DFT results

Q: What does DFT-PBEsol give for Cu at the (11-21)[1-100] symmetric tilt grain boundary in hcp Ru (1.19 solute atoms per nm²) (remark: the same calculation in r2SCAN missed its lab check)?
A: The min. E$_{seg}$, E(most stable segregation site) − E(most stable site in bulk Ru) is -0.56 eV.